At the r2SCAN level, Y6AuAg5 (space group P2/m) shows a length of lattice vector a of 5.103 Å, a lattice constant b of 7.256 Å and a cell parameter along the c axis of 8.080 Å.